DFT results

Formula, Space group, System, Theory, net spin magnetization summed over all Ni sites [electrons], net spin magnetization summed over all O sites [electrons], net spin magnetization summed over all Ti sites [electrons]
anatase O2Ti, "I4_1/amd, #141", "Ni_Ti, charge -2, spin 1, about D2d symmetry", PBEsol on HSE06 geometries, 1.53, 0.37, 0.10